Hf₅Ge₃ (space group P6₃/mcm, No. 193), interstitial helium atom (Heᵢ) | DFT (r2SCAN) (remark: in a cell of 16 atoms) | He–host binding energy for a single guest atom -2.35 eV | relaxation volume Ω_rel of an interstitial helium atom 4.6 Å3
CuLi₂SbSe₄ (space group I-42m, No. 121) | r²SCAN+rVV10, with faces that a learned potential relaxed and DFT didn't | E_f (5 nm NP, from slabs relaxed by MLIP, not DFT) -0.558 eV atom⁻¹
W₃HfScC₅ (space group Pmm2, No. 25) | DFT (r2SCAN) | average volume per atom 11.0 Å^3/atom
Co2WAl (space group Fm-3m) | DFT (r2SCAN) | shear modulus μ 117 GPa | elastic modulus (E) 302 GPa
Pb₄InZr₂₇Ba₄ (space group P4/mmm, No. 123) | DFT (r2SCAN) | average volume per atom 26.9 Å^3/atom
Nb12BeAl4BC6 (space group P-6) | DFT (r2SCAN) | density 6.50 g/cm³ | energy relative to competing phases 162 meV atom⁻¹ | cohesive energy 6.60 eV atom⁻¹ | electronic DOS g(E_F) 0.49 per eV per atom
Al₂CaLi₂O₂N₂ (space group P4₂/m, No. 84) | hybrid DFT (HSE06) | ΔH_f -1.93 eV atom⁻¹
AlHgCuSe₃ (space group C222₁, No. 20) | r²SCAN+rVV10 | average volume per atom 23.7 Å^3/atom
ThSiS₄ (space group P2₁/c, No. 14) | DFT (PBEsol) | donor level depth E_C − E_D (hydrogenic model) 85.1 meV | orbit radius of a donor electron in the hydrogenic model 5.2 Å | static dielectric constant for point-charge screening 16.9
CuBiSe₂ (space group P-3m1, No. 164) | r²SCAN+rVV10 | average volume per atom 24.0 Å^3/atom
Nb₂Zr₂C₃As (space group P6₃/mmc, No. 194) | DFT (PBEsol) | shear modulus μ 142 GPa | elastic modulus (E) 354 GPa
BiLiS₂ (space group C2/c, No. 15) | DD-RSH-CAM with spin-orbit coupling | calculated band-gap energy 0.97 eV
GaCuAgBS₄ (space group P222₁, No. 17), (101) facet | r²SCAN+rVV10 | surface energy σ 0.50 J m⁻²
Cd₄Ca₃Sr₄Sb₄Te₅ (space group R-3m, No. 166), (0001) facet | r²SCAN+rVV10 | surface energy σ 0.54 J m⁻²
Ti₅N₄ (space group I4/m, No. 87) | DFT (r2SCAN) (remark: the magnetic order is undecided) | total magnetic moment per atom 0.00 μB per atom
Sn₂AuIr (space group P-3m1, No. 164) | r²SCAN+rVV10 | average volume per atom 20.7 Å^3/atom
Sn12Ge11TeO48 (space group P-1) | B3LYP | calculated band gap including spin-orbit coupling 1.96 eV | density 6.47 g/cm³ | energy relative to competing phases 104 meV atom⁻¹
Cu₃Zr₂ (space group I4/mmm, No. 139), (105) facet | DFT (r2SCAN) | surface energy σ 1.82 J m⁻²
Mn2TiO5 (space group Cmcm) | r²SCAN+U | total magnetic moment per atom 0.00 μB per atom
disilicon dinitride oxide (space group Ima2, No. 46), (310) facet | DFT (r2SCAN) | surface energy σ 2.35 J m⁻²
ordered Zr₁.₅Ti₁.₅W₂Se₄.₅S₅.₅ (space group P3, No. 143) | r²SCAN+rVV10 | density 5.62 g/cm³ | cohesive energy 5.37 eV atom⁻¹
Co₃Sr₄TeO₁₂ (space group R-3, No. 148) | r²SCAN+U | site magnetic moment (max.) 2.85 Bohr magnetons | saturation magnetisation μ_0M_s 0.00 T | E(lowest non-FM order) − E(FM) -7 meV per magnetic atom
lanthanum tantalate (space group Pna2₁, No. 33) | DD-r²SCANH with spin-orbit coupling | DD-r2SCANH minimum direct gap minus fundamental gap 0.00 eV
BaAu2SnSe4 (space group I222), (010) surface | DFT (r2SCAN) | surface energy σ 0.15 J m⁻²
ZrMgS₂ (space group P6₃/mmc, No. 194) | DD-RSH-CAM with spin-orbit coupling | offset of the lowest direct gap above the band gap calculated with DD-RSH-CAM 0.76 eV
MoNbTe₃I (space group C2/m, No. 12) | r²SCAN+rVV10 | ΔH_f -0.41 eV atom⁻¹
BeBa₃O₄ (space group R-3c, No. 167) | r²SCAN+rVV10 | shear modulus μ 34 GPa | elastic modulus (E) 88 GPa
Ir₃Au₂Hg₃Te₆ (space group Cmcm, No. 63) | DFT (r2SCAN) | bulk modulus B 82 GPa
BiPt₂Nd₂Pr₃ (space group Fmm2, No. 42) | DFT (r2SCAN) | ΔH_f -0.95 eV atom⁻¹
HgScO2 (space group C2/m), (201) surface | DFT (r2SCAN) | ionization potential (IP) 6.29 eV
IrY₃Te₂ (space group C2/m, No. 12) | DFT (r2SCAN) | bulk modulus B 66 GPa
NiGeS (space group Pca2₁, No. 29) | DFT (r2SCAN) | shear modulus μ 86 GPa | elastic modulus (E) 210 GPa